Si₇C₅Ge₂ (R3m, no. 160) by DFT (LDA) => E_f 0.06 eV per atom
Ti₃Ta₂Si₄ (P2₁/c, no. 14), at the lattice parameters of Zr₂Ti₃Si₄ by DFT-HSE06 => theoretical energy gap 0.00 eV